DFT results

With transition-state theory with Eckart tunneling on PW6B95-D3(BJ)//ωB97X-D3(BJ), we obtain for the gas-phase reaction Ru(EtCp)(dmpd) + C6H5OH → Ru(OC6H5)(dmpd) + EtCpH (second reactant: a molecular model of a phenolic hydroxyl; surface modeled: an oxidised carbon mask, or a resist; EtCpH: 1-ethylcyclopentadiene, dmpd: 2,4-dimethylpentadienyl) (remark: not checked against measurements) a log10 of the rate constant in cm³ molecule⁻¹ s⁻¹ (100 °C, high-pressure limit) of -37.6, a log10 of the rate constant in cm³ molecule⁻¹ s⁻¹ (200 °C, high-pressure limit) of -33.1, a log10 of the rate constant in cm³ molecule⁻¹ s⁻¹ (300 °C, high-pressure limit) of -30.2 and a log10 of the rate constant in cm³ molecule⁻¹ s⁻¹ (400 °C, high-pressure limit) of -28.2.
With PBE0-D3(BJ)//ωB97X-D3(BJ), we obtain for the process e⁻ + InCl3(CO) → InCl3⁻ + CO (DEA, gas phase) (remark: not checked against measurements) a thermochemical threshold energy at 0 K of -2.09 eV.
With PBEsol ΔSCF on r2SCAN+rVV10 geometries, we obtain for an F atom (in CF; bonded to C) of reacted CF2 (split into CF (on Mo) and F (on Mo)) on adsorbate-free Mo (110) facet (θ = 0.89 nm⁻²) (remark: its lab check passed, but had no case like this; other products may be lower) a core-level F 1s binding energy (from the Fermi level, calibrated to one measured line) of 685.25 eV.
Calculations on the abstraction TiCl3(g) + H(g) → TiCl2(g) + HCl(g) with collision-limit rate theory on CCSD(T)//ωB97X-D3(BJ) (remark: not checked against measurements; no saddle was found, and the real rate may be far lower; one step's saddle wasn't found in DFT) yield a log10 of an upper bound on the rate constant in cm³ molecule⁻¹ s⁻¹ (100 °C, high-pressure limit) of -8.9, a log10 of an upper bound on the rate constant in cm³ molecule⁻¹ s⁻¹ (200 °C, high-pressure limit) of -8.8, a log10 of an upper bound on the rate constant in cm³ molecule⁻¹ s⁻¹ (300 °C, high-pressure limit) of -8.7 and a log10 of an upper bound on the rate constant in cm³ molecule⁻¹ s⁻¹ (400 °C, high-pressure limit) of -8.7.
With r2SCAN ΔSCF on r2SCAN+rVV10 geometries, we obtain for a surface Ga atom (bonded to F and 3 N; 1.7 Å below the surface's top heavy atom; one of 3 alike) of GaN(0001) slab with three F adatoms per four first-layer Ga atoms (remark: its lab check passed, but had no case like this; the slab has an unscreened polarization field; its calibration, in a metal, may not carry over) a core-level Ga 2p3/2 binding energy (from the vacuum level, calibrated to one measured line) of 1124.04 eV.
With rev-vdW-DF2, we obtain for NiF* on Ni/Si-terminated NiSi(111) (remark: a bond is so stretched that an adsorbate may be little more than its pieces; some starts fell apart, so it may be short-lived) a shortest bond from adsorbate Ni to surface Si of 2.25 Å, a shortest bond from adsorbate Ni to surface Ni of 2.42 Å and a shortest bond from adsorbate F to surface Si of 1.71 Å.
Calculations on the gas-phase dissociative electron attachment e⁻ + Hf(NMe2)2(OiPr) → Hf(NMe2)2 + OiPr⁻ with PBE0-D3(BJ)//ωB97X-D3(BJ) (remark: not checked against measurements) yield a thermochemical threshold energy at 0 K of 3.38 eV.
With HSE06 + Boltzmann transport with a constant mean free path, we obtain for Nb5Ni4P4 (I4/m) (r2SCAN structure) (remark: the same calculation in r2SCAN missed its lab check) an apparent carrier density from the size of the mean Hall coefficient at 295 K of 2.11 ×10²² cm⁻³ and a Hall mobility at 295 K per nm of mean free path of 1.15 cm²/(V s).